Simulation summary

[PBEsol] orthorhombic GaCd2Mg in #63 (remark: doubtful: the cell and its end members may not have kept one structure): energy of mixing ΔE_mix (reference states: Mg3Ga and Cd3Ga, both in space group Cmcm) = -49.23 meV atom⁻¹